Computed values

Task: estimate the r2SCAN with HSE06 band edges result for In(Ge) in Ge3Ru2 (Pbcn) (Wyckoff 8d, x = 0.13, y = 0.4, z = 0.4, optimal growth conditions for forming this defect).
Answer: midgap formation energy 0.37 eV

Task: estimate the r2SCAN with HSE06 band edges result for Sm(Ca) in Ca4N4Si (P2_1/c) (Wyckoff position 4e (0.05, 0.08, 0.38), at the chemical potential limit most favorable to the defect).
Answer: ΔEf(q = +1) with the Fermi energy at the VBM -1.54 eV and ΔEf(q = 0) with the Fermi energy at the VBM 0.89 eV

Q: What does DFT-HSE06 give for the Mg(Al)–V(Al) complex in wurtzite AlN (remark: Mg_Al–v_Al can rearrange into a lower defect; another spin is within 0.1 eV)?
A: The defect magnetic moment μ in the q = 0 state is 2 μB and the defect magnetic moment μ in the q = -1 state is 3 μB.

Task: estimate the DFT-HSE06 result for diffusion of interstitial silver in GeO2 (rutile, doubly positive, unpaired electrons: 1) (remark: this method missed its lab check).
Answer: migration barrier along [0 0 1] 0.34 eV